Simulation summary

[rSCAN] ordered LiGa₀.₅Al₀.₅O₂ (space group Pmn2₁, No. 31): V/N = 10.3 Å³/atom
[MS1] InGa₂BSb₄ (space group P4̄m2, No. 115): V/N = 27.4 Å³/atom
[DFT (r2SCAN)] Ti-Rh-Ni compound Ti₃Rh₄Ni (space group P4/mmm, No. 123): V/N = 14.1 Å³/atom
[rev-vdW-DF2] ordered Hg₀.₄Zn₀.₆Te (space group I4̄m2, No. 119): V/N = 31.6 Å³/atom